Calculated properties

formula	space group	method	distance to the next valence band [eV]
ScNbP2O12S	Cc	r2SCAN	0.20